{"compound": "AgCu", "space_group": "Pmmn", "method": "PBEsol", "transverse speed of sound in a polycrystal [km/s]": 1.866, "elastic Debye temperature [K]": 259.1}
{"compound": "Al4Ga3P6As", "space_group": "R3m", "method": "PBEsol", "transverse speed of sound in a polycrystal [km/s]": 3.777, "elastic Debye temperature [K]": 455.6}